DFT results

fluorinated monoclinic HfO2(001), with 7.6 bridging F per nm², surface Hf atom (bonded to 4 O and 2 F, and to O of the adsorbate; 1.1 Å below the adsorbate-free surface's top heavy atom) beside intact adsorbed N2O, coverage 0.95 per nm² by r2SCAN+rVV10 (remark: one of several forms of this termination; the surface is metastable, as it has a lower form) => shortest Hf–O bond length 1.93 Å, maximum Hf–O bond length 2.20 Å, shortest Hf–F bond length 2.10 Å, maximum Hf–F bond length 2.16 Å, surface–adsorbate Hf–O bond length 2.46 Å